formula	space group	case	method	remark	substitutional energy [eV]
ZrTi2N3 (zirconium titanium nitride)	#164	Ta_{Zr} center, 1 in every 4 substituted	PBEsol	-	1.4
TaWSSe3	#156	Cl_{S} center, 1 in every 4 substituted	LDA	doubtful: it includes the strain energy of another functional's geometry	-0.7